{"formula": "3R-MoS₂", "sg": "R3m", "case": "uniaxial strain ∥ [11̄00]: +1%", "xc": "rVV10", "ΔE vs. the undeformed cell [meV atom⁻¹]": 0.996, "longitudinal stress in uniaxial tension (+) or compression (−) [GPa]": 1.837}
{"formula": "cubic TiRhAs", "sg": "F4̄3m", "case": "+2% [111] uniaxial strain, lateral dimensions fixed", "xc": "r2SCAN meta-GGA", "ΔE vs. the undeformed cell [meV atom⁻¹]": 5.139, "longitudinal stress in uniaxial tension (+) or compression (−) [GPa]": 5.198}
{"formula": "cubic MgInGa₄S₈", "sg": "F4̄3m", "case": "uniaxial strain ∥ [111]: -2%", "xc": "CHGNet 0.3.0 (machine-learned potential)", "ΔE vs. the undeformed cell [meV atom⁻¹]": 1.289, "longitudinal stress in uniaxial tension (+) or compression (−) [GPa]": -1.000}
{"formula": "cubic Ag₇Sn", "sg": "Fm3̄m", "case": "+1% biaxial strain parallel to (111)", "xc": "GFN1-xTB (tight binding)", "ΔE vs. the undeformed cell [meV atom⁻¹]": 2.079, "mean in-plane stress σ∥ (positive = tensile) [GPa]": 1.757}
{"formula": "trigonal Co₂AlGe₂", "sg": "P3̄m1", "case": "+1% biaxial strain parallel to (0001)", "xc": "PET-OMat-S (machine-learned potential)", "ΔE vs. the undeformed cell [meV atom⁻¹]": 2.017, "mean in-plane stress σ∥ (positive = tensile) [GPa]": 2.316}
{"formula": "monoclinic MgPbSn₂Te₄", "sg": "P2/m", "case": "+1.5% biaxial strain parallel to (001)", "xc": "PET-MAD-S 1.6 (machine-learned potential)", "ΔE vs. the undeformed cell [meV atom⁻¹]": 2.574, "mean in-plane stress σ∥ (positive = tensile) [GPa]": 0.857}
{"formula": "trigonal InGa₃Te₃Se", "sg": "P3m1", "case": "-1.5% biaxial strain parallel to (0001)", "xc": "r²SCAN+D3(BJ)", "ΔE vs. the undeformed cell [meV atom⁻¹]": 4.140, "mean in-plane stress σ∥ (positive = tensile) [GPa]": -1.497}
{"formula": "YMoN3", "sg": "Ama2", "case": "+1.5% biaxial strain in the (010) plane", "xc": "r2SCAN meta-GGA", "ΔE vs. the undeformed cell [meV atom⁻¹]": 5.068, "mean in-plane stress σ∥ (positive = tensile) [GPa]": 3.657}
{"formula": "Mg5SeTe4", "sg": "I-4m2", "case": "-3% biaxial strain in the (001) plane", "xc": "DFT (PBEsol)", "ΔE vs. the undeformed cell [meV atom⁻¹]": 6.663, "mean in-plane stress σ∥ (positive = tensile) [GPa]": -1.149}
{"formula": "rhombohedral MgZnO₂", "sg": "R3̄m", "case": "+1.6% [0001] uniaxial strain, lateral dimensions fixed", "xc": "rigid-ion Morse (force field)", "ΔE vs. the undeformed cell [meV atom⁻¹]": 2.422, "longitudinal stress in uniaxial tension (+) or compression (−) [GPa]": 5.177}
{"formula": "M'-YTaO₄", "case": "-1% biaxial strain parallel to (010)", "xc": "r2SCAN meta-GGA", "ΔE vs. the undeformed cell [meV atom⁻¹]": 2.826, "mean in-plane stress σ∥ (positive = tensile) [GPa]": -3.735}
{"formula": "rhombohedral AlB₆N₄P₃", "sg": "R3m", "case": "+3% biaxial strain parallel to (0001), zero out-of-plane strain", "xc": "MACE-MPA-0 (machine-learned potential)", "ΔE vs. the undeformed cell [meV atom⁻¹]": 24.80, "mean in-plane stress σ∥ (positive = tensile) [GPa]": 13.79}
{"formula": "trigonal InAlPAs", "sg": "P3m1", "case": "uniaxial strain ∥ [11̄00]: -1.5%", "xc": "GFN1-xTB (tight binding)", "ΔE vs. the undeformed cell [meV atom⁻¹]": 0.699, "longitudinal stress in uniaxial tension (+) or compression (−) [GPa]": -0.677}
{"formula": "tetragonal Mg₃BN₃", "sg": "P4/mmm", "case": "uniaxial strain ∥ [110]: +2.4%", "xc": "PET-OMat-S (machine-learned potential)", "ΔE vs. the undeformed cell [meV atom⁻¹]": 2.092, "longitudinal stress in uniaxial tension (+) or compression (−) [GPa]": 2.530}
{"formula": "trigonal Se", "case": "+3% biaxial strain parallel to (0001)", "xc": "PET-OMat-S+D3(BJ) (machine-learned potential)", "ΔE vs. the undeformed cell [meV atom⁻¹]": 4.209, "mean in-plane stress σ∥ (positive = tensile) [GPa]": 0.853}
{"formula": "tetragonal SrCuTeF", "sg": "P4/nmm", "case": "uniaxial strain ∥ [100]: -1.2%", "xc": "DFT (PBEsol)", "ΔE vs. the undeformed cell [meV atom⁻¹]": 0.789, "longitudinal stress in uniaxial tension (+) or compression (−) [GPa]": -1.056}
{"formula": "trigonal MgCdZnO₃", "sg": "P3m1", "case": "-1.5% biaxial strain parallel to (0001)", "xc": "PBEsol+U", "ΔE vs. the undeformed cell [meV atom⁻¹]": 4.395, "mean in-plane stress σ∥ (positive = tensile) [GPa]": -2.869}
{"formula": "monoclinic Ba₂Sn₃O₈", "sg": "C2/m", "case": "+0.75% biaxial strain parallel to (001)", "xc": "r2SCAN meta-GGA", "ΔE vs. the undeformed cell [meV atom⁻¹]": 0.740, "mean in-plane stress σ∥ (positive = tensile) [GPa]": 0.968}
{"formula": "ferroelectric LiNbO3", "sg": "R3c", "case": "+2.4% uniaxial strain along [0001]", "xc": "DFT (PBEsol)", "ΔE vs. the undeformed cell [meV atom⁻¹]": 3.660, "longitudinal stress in uniaxial tension (+) or compression (−) [GPa]": 4.662}
{"formula": "rhombohedral YCrF₆", "sg": "R3̄", "case": "-4.5% biaxial strain parallel to (0001), zero out-of-plane strain", "xc": "PET-OMat-S (machine-learned potential)", "ΔE vs. the undeformed cell [meV atom⁻¹]": 4.009, "mean in-plane stress σ∥ (positive = tensile) [GPa]": -0.816}
{"formula": "MgBe2SeS2", "sg": "Cc", "case": "+2.4% uniaxial strain along [001], other dimensions held", "xc": "DFT (PBEsol)", "ΔE vs. the undeformed cell [meV atom⁻¹]": 3.883, "longitudinal stress in uniaxial tension (+) or compression (−) [GPa]": 2.902}
{"formula": "orthorhombic Cs₂GeP₂", "sg": "Ibam", "case": "-1.2% biaxial strain parallel to (100)", "xc": "DFT (PBEsol)", "ΔE vs. the undeformed cell [meV atom⁻¹]": 1.660, "mean in-plane stress σ∥ (positive = tensile) [GPa]": -0.674}
{"formula": "monoclinic In₂Ga₂Se₃Te", "sg": "Cm", "case": "-1% biaxial strain parallel to (100)", "xc": "r²SCAN+rVV10", "ΔE vs. the undeformed cell [meV atom⁻¹]": 1.766, "mean in-plane stress σ∥ (positive = tensile) [GPa]": -1.011}
{"formula": "BaAl2O4", "sg": "C2", "case": "-1.2% uniaxial strain along [001]", "xc": "SCAN+rVV10", "remark": "doubtful", "ΔE vs. the undeformed cell [meV atom⁻¹]": 1.523, "longitudinal stress in uniaxial tension (+) or compression (−) [GPa]": -2.582}
{"formula": "orthorhombic GaCl", "sg": "Cmcm", "case": "+1.6% [001] uniaxial strain, lateral dimensions fixed", "xc": "PET-OMat-S+D3(BJ) (machine-learned potential)", "remark": "doubtful: it relaxed to a cell whose proportions differ from the given one's by over 8%", "ΔE vs. the undeformed cell [meV atom⁻¹]": 1.417, "longitudinal stress in uniaxial tension (+) or compression (−) [GPa]": 1.073}
{"formula": "3R-WSe₂", "sg": "R3m", "case": "+0.5% biaxial strain parallel to (0001)", "xc": "rev-vdW-DF2", "ΔE vs. the undeformed cell [meV atom⁻¹]": 0.528, "mean in-plane stress σ∥ (positive = tensile) [GPa]": 1.093}
{"formula": "Al3AsSb2", "sg": "P3m1", "case": "-0.8% biaxial strain in the (0001) plane", "xc": "MS0", "ΔE vs. the undeformed cell [meV atom⁻¹]": 1.506, "mean in-plane stress σ∥ (positive = tensile) [GPa]": -1.114}
{"formula": "In3Al2AsSb4", "sg": "R3m", "case": "-0.5% biaxial strain in the (0001) plane", "xc": "r2SCAN meta-GGA", "ΔE vs. the undeformed cell [meV atom⁻¹]": 0.532, "mean in-plane stress σ∥ (positive = tensile) [GPa]": -0.547}
{"formula": "trigonal Pt₇Ni₂", "sg": "P3̄1m", "case": "+1.6% biaxial strain parallel to (112̄0)", "xc": "SevenNet-0 (machine-learned potential)", "ΔE vs. the undeformed cell [meV atom⁻¹]": 6.099, "mean in-plane stress σ∥ (positive = tensile) [GPa]": 4.037}
{"formula": "trigonal AgAlS₂", "sg": "P3m1", "case": "+1.5% biaxial strain parallel to (112̄0), zero out-of-plane strain", "xc": "PET-OMAD-S (machine-learned potential)", "ΔE vs. the undeformed cell [meV atom⁻¹]": 4.947, "mean in-plane stress σ∥ (positive = tensile) [GPa]": 2.875}
{"formula": "rock-salt MgO", "case": "uniaxial strain ∥ [001]: -1%", "xc": "rigid-ion Morse (force field)", "ΔE vs. the undeformed cell [meV atom⁻¹]": 0.746, "longitudinal stress in uniaxial tension (+) or compression (−) [GPa]": -2.551}
{"formula": "GaBP2", "sg": "R3m", "case": "+2% biaxial strain in the (0001) plane", "xc": "DFT-LDA", "ΔE vs. the undeformed cell [meV atom⁻¹]": 9.168, "mean in-plane stress σ∥ (positive = tensile) [GPa]": 4.617}